Simulation summary

GdBiV2O8 (space group I-4m2) | DFT (r2SCAN) | volume: 14.0 Å³ per atom
MgAl₂SiAs₄ (space group No. 82), temperature: 300 | Boltzmann equation in r2SCAN+rVV10 | mean lattice thermal conductivity in r2SCAN with dispersion forces at 300 K: 34.0 W/(m K) | lattice thermal conductivity in its worst direction at 300 K by the Boltzmann equation in r2SCAN: 30.85 W/(m K) | ratio of the best direction's lattice thermal conductivity to the worst's at 300 K by the Boltzmann equation in r2SCAN: 1.15 | mean width of the phonons, as a share of their frequency, at 300 K by the Boltzmann equation in r2SCAN: 0.38 % | share of the lattice thermal conductivity that is tunnelling between modes at 300 K by the Boltzmann equation in r2SCAN: 0.20 %
Na₂CuSbTe₄ (space group No. 121) | r2SCAN+rVV10 | net moment: 0.00 μB per atom
Co₂Fe₄TeSe₅ (space group No. 187) | DFT (r2SCAN) | largest atomic moment: 3.29 μB | magnetisation: 0.00 T | size of the spin polarisation at Fermi level: 0.00 % | lead of parallel spins over the best other order: -88 meV per magnetic atom